{"compound": "Si(111):Cl (1 Cl per top Si) after Cl → F exchange at 2.6 sites/nm²", "system": "recoil ejection of SiF from the surface, kick along the outward normal to the group SiF as a whole, which has 3 Si-Si bonds to the surface and whose Si lies 2.06 Å below the highest atom, 1.15 nm² cell at 0 K", "method": "r2SCAN molecular dynamics", "remark": "not checked against measurements", "estimated outward kinetic energy of the ejected SiF after a recoil of 7.731 eV [eV]": 0.41, "estimated outward kinetic energy of the ejected SiF after a recoil of 8.952 eV [eV]": 1.76}